bimolecular gas-phase abstraction step H + Nb(CH$_3$O)$_5$ → Nb(CH$_3$O)$_4$(HCHO) + H$_2$ / PW6B95-D3(BJ)//ωB97X-D3(BJ) (remark: the same calculation in ωB97M-V missed its lab check on activation energies) / Δ‡H at 298 K (doublet PES, referenced to separated reactants) 10.1 kJ/mol